1. Sr3MgGa in Cmcm: r2SCAN optical dielectric constant (real part, 633 nm) -7.2, imaginary part of the relative permittivity at 633 nm 8.2